Calculated properties

Task: estimate the r²SCAN result for the Ni-Pd-Cu compound NiPdCu$_{2}$ (space group P4/mmm, #123).
Answer: electrons per atom (filled shells, Ni 3d) 8.9, band centre from the Fermi level (filled shells, Ni 3d) -1.53 eV, electrons per atom (filled shells, Pd 4d) 9.5, band centre from the Fermi level (filled shells, Pd 4d) -3.23 eV, electrons per atom (filled shells, Cu 3d) 9.8 and band centre from the Fermi level (filled shells, Cu 3d) -2.67 eV

Q: What does r²SCAN give for RbBa2PaO5 (space group Immm)?
A: The electrons per atom (filled shells, Rb 4p) is 6.0, the band centre from the valence band top (filled shells, Rb 4p) is -10.48 eV, the electrons per atom (filled shells, Ba 5p) is 5.9, the band centre from the valence band top (filled shells, Ba 5p) is -11.00 eV, the electrons per atom (filled shells, Pa 6d) is 1.8 and the band centre from the valence band top (filled shells, Pa 6d) is -2.67 eV.

Q: What does r²SCAN give for bismuth palladium sulfide (BiPdS) (space group P2$_{1}$3, #198)?
A: The electrons per atom (filled shells, S 3p) is 4.6 and the band centre from the Fermi level (filled shells, S 3p) is -3.65 eV.

Task: estimate the r²SCAN result for the Nb-Fe-Ir compound Nb$_{2}$FeIr$_{5}$ (space group Amm2, #38).
Answer: electrons per atom (filled shells, Nb 4d) 4.2, band centre from the Fermi level (filled shells, Nb 4d) -3.30 eV, electrons per atom (filled shells, Fe 3d) 6.6, band centre from the Fermi level (filled shells, Fe 3d) -2.90 eV, electrons per atom (filled shells, Ir 5d) 7.9 and band centre from the Fermi level (filled shells, Ir 5d) -3.53 eV

Q: What does r²SCAN+rVV10 give for PtBr$_{2}$Cl$_{6}$ (space group C2/c, #15)?
A: The electrons per atom (filled shells, Pt 5d) is 8.0, the band centre from the valence band top (filled shells, Pt 5d) is -4.46 eV, the electrons per atom (filled shells, Br 4p) is 4.9, the band centre from the valence band top (filled shells, Br 4p) is -2.09 eV, the electrons per atom (filled shells, Cl 3p) is 5.2 and the band centre from the valence band top (filled shells, Cl 3p) is -3.02 eV.

Task: estimate the r²SCAN result for ZnGaON (space group Pmc2$_{1}$, #26).
Answer: electrons per atom (filled shells, O 2p) 5.1, band centre from the valence band top (filled shells, O 2p) -3.83 eV, electrons per atom (filled shells, N 2p) 4.5 and band centre from the valence band top (filled shells, N 2p) -2.29 eV

Task: estimate the r²SCAN result for Rb2Li3GaS4 (space group Ibam).
Answer: electrons per atom (filled shells, Rb 4p) 6.0, band centre from the valence band top (filled shells, Rb 4p) -10.17 eV, electrons per atom (filled shells, Ga 4s) 0.9, band centre from the valence band top (filled shells, Ga 4s) -6.89 eV, electrons per atom (filled shells, Ga 4p) 1.8 and electrons per atom (filled shells, S 3p) 5.1

Task: estimate the r²SCAN+U+rVV10 result for thallium copper osmium chloride (TlCu$_{2}$OsCl$_{8}$) (space group P$\bar{1}$, #2).
Answer: electrons per atom (filled shells, Tl 6s) 2.0, band centre from the Fermi level (filled shells, Tl 6s) -4.05 eV, electrons per atom (filled shells, Tl 6p) 0.7, electrons per atom (filled shells, Cu 3d) 9.7, band centre from the Fermi level (filled shells, Cu 3d) -2.56 eV and electrons per atom (filled shells, Os 5d) 6.0

Task: estimate the r²SCAN+rVV10 result for thallium indium chromium selenide (Tl$_{3}$InCr$_{2}$Se$_{6}$) (space group C2/m, #12).
Answer: electrons per atom (filled shells, Tl 6s) 1.8, band centre from the Fermi level (filled shells, Tl 6s) -5.44 eV, electrons per atom (filled shells, Tl 6p) 1.0, electrons per atom (filled shells, In 5s) 1.0, band centre from the Fermi level (filled shells, In 5s) -6.58 eV and electrons per atom (filled shells, In 5p) 1.6

Q: What does r²SCAN give for the Ti-Fe-Sn compound Ti$_{3}$Fe$_{8}$Sn (space group R3m, #160)?
A: The electrons per atom (filled shells, Sn 5p) is 3.3 and the band centre from the Fermi level (filled shells, Sn 5p) is -3.98 eV.

Q: What does r²SCAN give for the Ca-Y-Pt compound CaY$_{3}$Pt$_{4}$ (space group I4/mmm, #139)?
A: The electrons per atom (filled shells, Y 4d) is 2.1, the band centre from the Fermi level (filled shells, Y 4d) is -3.08 eV, the electrons per atom (filled shells, Pt 5d) is 9.1 and the band centre from the Fermi level (filled shells, Pt 5d) is -3.36 eV.

Task: estimate the r²SCAN result for Ti2CrIr2AuAl2 (space group P-4m2).
Answer: electrons per atom (filled shells, Au 5d) 9.6, band centre from the Fermi level (filled shells, Au 5d) -6.06 eV, electrons per atom (filled shells, Al 3p) 2.5 and band centre from the Fermi level (filled shells, Al 3p) -4.15 eV

Q: What does r²SCAN give for Au$_{5}$SiSb (space group P4/mmm, #123)?
A: The electrons per atom (filled shells, Au 5d) is 9.7, the band centre from the Fermi level (filled shells, Au 5d) is -4.88 eV, the electrons per atom (filled shells, Si 3p) is 3.1, the band centre from the Fermi level (filled shells, Si 3p) is -4.90 eV, the electrons per atom (filled shells, Sb 5s) is 1.9 and the band centre from the Fermi level (filled shells, Sb 5s) is -9.27 eV.

Task: estimate the r²SCAN result for zirconium bismuth sulfide (Zr$_{2}$BiS) (space group R3m, #160).
Answer: electrons per atom (filled shells, Zr 4d) 3.2, band centre from the Fermi level (filled shells, Zr 4d) -3.03 eV, electrons per atom (filled shells, Bi 6s) 1.6, band centre from the Fermi level (filled shells, Bi 6s) -11.57 eV, electrons per atom (filled shells, Bi 6p) 3.6 and band centre from the Fermi level (filled shells, Bi 6p) -3.12 eV

Q: What does r²SCAN+rVV10 give for the Ba-Tl-Bi compound BaTlBi (space group P3m1, #156)?
A: The electrons per atom (filled shells, Ba 5p) is 5.9, the band centre from the valence band top (filled shells, Ba 5p) is -13.96 eV, the electrons per atom (filled shells, Tl 6s) is 1.7, the band centre from the valence band top (filled shells, Tl 6s) is -6.05 eV, the electrons per atom (filled shells, Tl 6p) is 2.0 and the electrons per atom (filled shells, Bi 6s) is 1.7.

Task: estimate the r²SCAN result for neptunium technetium silicide (Np$_{2}$Tc$_{3}$Si$_{4}$) (space group P2$_{1}$/c, #14).
Answer: electrons per atom (filled shells, Si 3p) 2.6 and band centre from the Fermi level (filled shells, Si 3p) -3.43 eV

Task: estimate the r²SCAN result for the Sr-Ag-Ga-Al compound Sr$_{2}$Ag$_{3}$Ga$_{4}$Al (space group P$\bar{4}$m2, #115).
Answer: electrons per atom (filled shells, Ag 4d) 9.7, band centre from the Fermi level (filled shells, Ag 4d) -5.29 eV, electrons per atom (filled shells, Ga 4s) 1.4, band centre from the Fermi level (filled shells, Ga 4s) -6.18 eV, electrons per atom (filled shells, Ga 4p) 2.6 and band centre from the Fermi level (filled shells, Ga 4p) -2.45 eV

Q: What does r²SCAN give for Ti3Fe3N (space group Fd-3m)?
A: The electrons per atom (filled shells, Ti 3d) is 2.8, the band centre from the Fermi level (filled shells, Ti 3d) is -2.20 eV, the electrons per atom (filled shells, Fe 3d) is 6.8, the band centre from the Fermi level (filled shells, Fe 3d) is -2.51 eV, the electrons per atom (filled shells, N 2p) is 4.2 and the band centre from the Fermi level (filled shells, N 2p) is -5.19 eV.

Task: estimate the r²SCAN result for the Zr-Ti-In compound Zr$_{5}$Ti$_{2}$In$_{5}$ (space group C2/m, #12).
Answer: electrons per atom (filled shells, In 5p) 2.3 and band centre from the Fermi level (filled shells, In 5p) -2.61 eV

Q: What does r²SCAN give for manganese ruthenium germanide (MnRuGe) (space group P$\bar{6}$2m, #189)?
A: The electrons per atom (filled shells, Ge 4p) is 3.0 and the band centre from the Fermi level (filled shells, Ge 4p) is -4.15 eV.

Q: What does r²SCAN+U give for strontium scandium molybdenum oxide (Sr$_{2}$ScMoO$_{6}$) (space group P$\bar{1}$, #2)?
A: The electrons per atom (filled shells, Sc 3d) is 1.3, the band centre from the valence band top (filled shells, Sc 3d) is -4.05 eV, the electrons per atom (filled shells, Mo 4d) is 3.5, the band centre from the valence band top (filled shells, Mo 4d) is -5.00 eV, the electrons per atom (filled shells, O 2p) is 5.1 and the band centre from the valence band top (filled shells, O 2p) is -3.53 eV.

Task: estimate the r²SCAN result for barium mercury technetium fluoride (BaHg$_{2}$TcF$_{8}$) (space group P$\bar{1}$, #2).
Answer: electrons per atom (filled shells, Ba 5p) 6.0, band centre from the valence band top (filled shells, Ba 5p) -11.15 eV, electrons per atom (filled shells, Hg 5d) 9.9, band centre from the valence band top (filled shells, Hg 5d) -5.59 eV, electrons per atom (filled shells, Tc 4d) 4.5 and band centre from the valence band top (filled shells, Tc 4d) -3.34 eV

Task: estimate the r²SCAN result for the Y-Co-Pt compound Y$_{3}$Co$_{2}$Pt (space group P4/mmm, #123).
Answer: electrons per atom (filled shells, Y 4d) 2.2, band centre from the Fermi level (filled shells, Y 4d) -2.06 eV, electrons per atom (filled shells, Pt 5d) 9.0, band centre from the Fermi level (filled shells, Pt 5d) -3.53 eV, electrons per atom (filled shells, Co 3d) 7.8 and band centre from the Fermi level (filled shells, Co 3d) -1.73 eV

Task: estimate the r²SCAN result for CaU$_{2}$Si$_{2}$O$_{10}$(OH)$_{2}$·5H$_{2}$O (space group P2$_{1}$, #4).
Answer: electrons per atom (filled shells, Si 3p) 0.9, band centre from the valence band top (filled shells, Si 3p) -4.01 eV, electrons per atom (filled shells, O 2p) 4.9 and band centre from the valence band top (filled shells, O 2p) -2.79 eV

Task: estimate the r²SCAN+rVV10 result for In$_{3}$PS$_{3}$ (space group Pmn2$_{1}$, #31).
Answer: electrons per atom (filled shells, In 5s) 1.0, band centre from the valence band top (filled shells, In 5s) -6.35 eV, electrons per atom (filled shells, In 5p) 1.6, electrons per atom (filled shells, P 3p) 3.9, band centre from the valence band top (filled shells, P 3p) -2.74 eV and electrons per atom (filled shells, S 3p) 4.6

Q: What does r²SCAN+rVV10 give for CH$_{3}$N$_{5}$OZn (space group Pbcm, #57)?
A: The electrons per atom (filled shells, N 2p) is 3.6, the band centre from the valence band top (filled shells, N 2p) is -5.06 eV, the electrons per atom (filled shells, H 1s) is 0.4 and the band centre from the valence band top (filled shells, H 1s) is -7.69 eV.

Q: What does r²SCAN give for the Ti-Cr-Fe compound Ti$_{2}$Cr$_{3}$Fe (space group R$\bar{3}$m, #166)?
A: The electrons per atom (filled shells, Ti 3d) is 2.8, the band centre from the Fermi level (filled shells, Ti 3d) is -1.58 eV, the electrons per atom (filled shells, Cr 3d) is 5.3, the band centre from the Fermi level (filled shells, Cr 3d) is -1.93 eV, the electrons per atom (filled shells, Fe 3d) is 6.7 and the band centre from the Fermi level (filled shells, Fe 3d) is -2.53 eV.

Task: estimate the r²SCAN result for the Y-Pt-Ga compound YPt$_{4}$Ga$_{6}$ (space group P$\bar{6}$m2, #187).
Answer: electrons per atom (filled shells, Y 4d) 1.9, band centre from the Fermi level (filled shells, Y 4d) -2.92 eV, electrons per atom (filled shells, Pt 5d) 8.9, band centre from the Fermi level (filled shells, Pt 5d) -3.98 eV, electrons per atom (filled shells, Ga 4s) 1.1 and band centre from the Fermi level (filled shells, Ga 4s) -6.92 eV

Q: What does r²SCAN give for the Ti-Ta-Fe compound Ti$_{3}$TaFe$_{2}$ (space group P4/mmm, #123)?
A: The electrons per atom (filled shells, Ti 3d) is 2.9, the band centre from the Fermi level (filled shells, Ti 3d) is -1.96 eV, the electrons per atom (filled shells, Ta 5d) is 4.2, the band centre from the Fermi level (filled shells, Ta 5d) is -1.79 eV, the electrons per atom (filled shells, Fe 3d) is 7.0 and the band centre from the Fermi level (filled shells, Fe 3d) is -1.89 eV.

Q: What does r²SCAN give for the In-Ga-Bi compound In$_{8}$GaBi$_{2}$ (space group C2/m, #12)?
A: The electrons per atom (filled shells, Ga 4p) is 2.0, the band centre from the Fermi level (filled shells, Ga 4p) is -3.57 eV, the electrons per atom (filled shells, Bi 6s) is 1.8, the band centre from the Fermi level (filled shells, Bi 6s) is -10.73 eV, the electrons per atom (filled shells, Bi 6p) is 3.1 and the band centre from the Fermi level (filled shells, Bi 6p) is -2.63 eV.

Task: estimate the r²SCAN result for barium nickel antimonide (BaNi$_{3}$Sb$_{2}$) (space group C2/m, #12).
Answer: electrons per atom (filled shells, Sb 5p) 4.0 and band centre from the Fermi level (filled shells, Sb 5p) -3.52 eV

Task: estimate the r²SCAN+rVV10 result for monoclinic UH₂I₂Cl₂ (space group C2/m).
Answer: electrons per atom (filled shells, U 6d) 2.2, electrons per atom (filled shells, U 5f) 2.9, band centre from the valence band top (filled shells, U 5f) -0.86 eV, electrons per atom (filled shells, H 1s) 1.0, band centre from the valence band top (filled shells, H 1s) -5.04 eV and electrons per atom (filled shells, I 5p) 5.1